{"compound": "Co2F8NiSr", "space_group": "No. 10", "method": "DFT-r2SCAN", "remark": "not the ground state", "total magnetic moment per atom [μB per atom]": 0.67}
{"compound": "pyrite-type N2Pt", "system": "(001) in-plane biaxial strain of +1.6%, no out-of-plane cell relaxation", "method": "DFT-r2SCAN", "average electron effective mass [m_0]": 0.48}